{"formula": "Ca2Rh2Al", "sg": "Immm", "xc": "r²SCAN", "crystallographic density Dx [g/cm3]": 5.09, "E_compound − E_competing phases [meV per atom]": 5, "E_coh [eV atom⁻¹]": 4.40, "electronic density of states at the Fermi level N(EF) [per eV per atom]": 0.42}
{"formula": "Gd2SnI2", "sg": "R-3m", "xc": "r2SCAN+rVV10", "K0 [GPa]": 24}
{"formula": "MoTeSe", "sg": "Cm", "xc": "r2SCAN+rVV10", "volume per atom [Å3/atom]": 23}
{"formula": "V3N2", "sg": "R-3c", "case": "(11-23) surface", "xc": "r²SCAN", "E_vac − EF [eV]": 4.3}
{"formula": "LaYO2", "sg": "R-3m", "xc": "r²SCAN", "magnetic moment per atom [Bohr magnetons per atom]": 0.0}
{"formula": "Ho3Pd3Ga8", "sg": "Immm", "xc": "r²SCAN", "crystallographic density Dx [g/cm3]": 9.13, "E_compound − E_competing phases [meV per atom]": -1, "electronic density of states at the Fermi level N(EF) [per eV per atom]": 0.34}
{"formula": "Sc4Se3S2", "sg": "C2/m", "xc": "r²SCAN", "volume per atom [Å3/atom]": 22}
{"formula": "InSbTe", "sg": "Pnma", "xc": "G0W0@r2SCAN (with r2SCAN's spin-orbit coupling added)", "theoretical smallest direct gap from G0W0 with spin-orbit coupling [eV]": 1.06, "theoretical Eg,dir − Eg (G0W0+SOC) [eV]": 0.00}
{"formula": "Y2ZrN3", "sg": "P-3m1", "xc": "isotropic Eliashberg theory in r2SCAN", "superconducting transition temperature from isotropic Eliashberg theory [K]": 0.9}
{"formula": "ZrPdSb", "sg": "Pnma", "case": "gap: HSE06, wavelength: 248, period: 100, width: 30, height: 150", "xc": "Meep, on PBEsol", "wire-grid polarizer extinction ratio at 248 nm [dB]": 31.9, "transmission of the wire grid at 248 nm [%]": 44}
{"formula": "CdAl4Sb4S", "sg": "R3m", "xc": "r2SCAN+rVV10 with the gap of HSE06, with independent particles", "k_film(633 nm)": 0.10, "optical constant n of the film at a wavelength of 633 nm": 3.34}
{"formula": "ordered AlSe0.75S0.25", "sg": "P63mc", "xc": "TASK", "theoretical band gap Eg [eV]": 2.1}
{"formula": "Rb2NaVOF5", "sg": "I4mm", "case": "temperature: 300", "xc": "r2SCAN+U", "four-phonon contribution to the total scattering rate of heat-carrying phonons at 300 K (BTE, r2SCAN+U) [%]": 16.7, "r2SCAN+U BTE phonon MFP at 50% thermal conductivity accumulation at 300 K [nm]": 20.2}
{"formula": "AlGeTe3", "sg": "R-3", "xc": "r2SCAN+rVV10", "shear modulus G [GPa]": 18, "modulus of elasticity [GPa]": 45}
{"formula": "RaCu2O2", "sg": "I41/amd", "xc": "r²SCAN", "crystallographic density Dx [g/cm3]": 7.32, "E_compound − E_competing phases [meV per atom]": -19, "E_coh [eV atom⁻¹]": 4.41}
{"formula": "CsLaCdTe3", "sg": "Cmcm", "xc": "G0W0 with spin-orbit coupling", "theoretical band gap Eg [eV]": 2.6}